An isolated sheet of TaTe₂ (tantalum ditelluride) [P-6m2, hexagonal] (thickness of 4 layers) was studied in rVV10 (remark: doubtful), where its cleavage energy equals 0.50 J/m2.